{"formula": "orthorhombic GeSF2", "sg": "Pnna", "xc": "r2SCAN+SOC", "valence spin splitting [meV]": 0.00, "valence spin splitting coefficient α [eV Å]": 0.00, "conduction spin splitting [meV]": 0.00, "conduction spin splitting coefficient α [eV Å]": 0.00}
{"formula": "orthorhombic PS2F", "sg": "Pnna", "xc": "r2SCAN+rVV10", "bulk over shear modulus": 1.94, "longitudinal sound speed [km/s]": 3.67, "transverse sound speed [km/s]": 2.03, "mean sound speed [km/s]": 2.26, "Debye temperature [K]": 243, "minimum lattice thermal conductivity [W/(m K)]": 0.56}
{"formula": "tetragonal TiW4Si10", "sg": "I4/mmm", "xc": "DFT-r2SCAN", "volume [Å³/atom]": 13.5}
{"formula": "monoclinic K2NbBr4F2", "sg": "C2/m", "xc": "r2SCAN+rVV10", "distance to the next valence band of its spin [eV]": 1.42}
{"formula": "hexagonal Hf3Zr3CoGa2", "sg": "P-62m", "xc": "DFT-r2SCAN", "magnetisation [T]": 0.060, "spin polarisation at Fermi level [%]": -15}
{"formula": "cubic K4HgPu3O12", "sg": "Im-3m", "xc": "DFT-HSE06", "theoretical band gap [eV]": 1.46}
{"formula": "triclinic CuC10N4H4S4Cl2", "sg": "P-1", "xc": "r2SCAN+rVV10", "bulk over shear modulus": 1.95, "longitudinal sound speed [km/s]": 3.78, "transverse sound speed [km/s]": 2.09, "mean sound speed [km/s]": 2.32, "Debye temperature [K]": 292, "minimum lattice thermal conductivity [W/(m K)]": 0.79}
{"formula": "HgBeS2", "sg": "Cm", "xc": "DFT-r2SCAN", "distance to the next valence band [eV]": 0.33}
{"formula": "tetragonal TaRh4Zn3", "sg": "P4/mmm", "xc": "DFT-r2SCAN", "permittivity at 633 nm (ε1)": 11, "permittivity at 633 nm (ε2)": 23}
{"formula": "monoclinic K2SmTbO4", "sg": "P2/m", "xc": "DFT-HSE06", "remark": "4f levels left out", "theoretical least direct gap [eV]": 5.35}
{"formula": "tetragonal LaMgMnGe2", "sg": "I-4m2", "xc": "DFT-r2SCAN", "magnetisation [T]": 0.40, "spin polarisation at Fermi level [%]": -18}
{"formula": "rhombohedral Ca4Ag2Sn", "sg": "R-3m", "xc": "DFT-r2SCAN", "field gradient Vzz (Ag) [×10²¹ V/m²]": -1.46, "field gradient's asymmetry (Ag)": 0.00, "field gradient Vzz (Sn) [×10²¹ V/m²]": -0.63, "field gradient's asymmetry (Sn)": 0.00}